Simulation summary

HSE06 hybrid DFT predicts that Ru on Hf's site in monoclinic HfO2 (space group P21/c) (net spin 0 μB at charge -2 and 1 μB at charge -3) (remark: a lower electronic state was found; one charge is never the lowest (negative U); the carrier changes its orbital on the way; one vibration describes it poorly; from an extrapolated curve; such barriers missed their lab check, and real ones can be far lower) has a classical barrier to electron trapping by the defect in charge state -2, from configuration-coordinate curves of 1.08 eV and an activation barrier for capture of an electron at charge -2, Marcus model of 0.41 eV.